Calculated properties

Crystal & Space group & Case & Functional & Remark & Electron effective mass [m_0] \\
\hline
Ti3GeO8 & P3m1 & - & PBE+U & doubtful & 1.39 \\
ordered In0.75Ga0.25P & P-43m & biaxially strained by -3% in the (001) plane & PBE+D3 & - & 0.08 \\